DFT results

Formula, Case, Theory, Remark, Enthalpy at 298 K relative to the separated reactants [kJ/mol]
precursor complex in the gas-phase ligand metathesis of ReCl5 with SiH(CH3)3 giving ReHCl4 and SiCl(CH3)3, triplet, PW6B95-D3(BJ)//ωB97X-D3(BJ) (ωB97X-V for some structures), not checked against measurements; strong spin-orbit coupling is left out, -45.3
the reactant complex of the gas-phase protolysis Al(CH3)3 + CH3C(O)OH → Al(CH3C(O)O)(CH3)2 + CH4, singlet, ωB97M-V//ωB97X-D3(BJ), not checked against measurements, -90.0
reactant adduct in the vapor-phase protolysis step Ir(OH)2F4 + H2O → Ir(OH)3F3 + HF, quartet, ωB97M-V//ωB97X-D3(BJ), not checked against measurements; strong spin-orbit coupling is left out, -51.9
reactant adduct in the vapor-phase protolysis step Ta(CH3O)5 + HCOOH → Ta(CH3O)4(HCOO) + CH3OH, singlet, PW6B95-D3(BJ)//ωB97X-D3(BJ), not checked against measurements, -34.5
product complex of the gas-phase protolysis Mo((CH3)3CN)2(N(CH3)2)2 + HI → Mo((CH3)3CN)2(N(CH3)2)I + HN(CH3)2, singlet, PBE0-D3(BJ)//ωB97X-D3(BJ), not checked against measurements, -136.9
precursor complex in the gas-phase ligand metathesis of CuCl with GeH4 giving CuH and GeH3Cl, singlet, ωB97M-V//ωB97X-D3(BJ), not checked against measurements, -86.3
pre-reaction complex for Mo(CO)5 + SiH(OSiH3)3 → MoH(Si(OSiH3)3)(CO)5 in the gas phase, singlet; second reactant: a molecular model of a hydride; surface modeled: silica, r2SCAN-D4//ωB97X-D3(BJ), not checked against measurements, -79.0
reactant adduct in the vapor-phase protolysis step Rh(NH2)2Cl + NH3 → Rh(NH2)3 + HCl, singlet, PBE0-D3(BJ)//ωB97X-D3(BJ), not checked against measurements, -60.0